{"formula": "an O vacancy with added N near the interface of amorphous HfO2 on amorphous In2O3", "case": "5.4 Å into the amorphous HfO2 from interface 1", "xc": "DFT-HSE06", "remark": "one site in one model; a metastable level; the defect moves or rebonds away from this site; includes a wider rearrangement of the stack; this method missed its lab check", "transition level above valence band of amorphous In2O3 (+2/+1) [eV]": 1.55}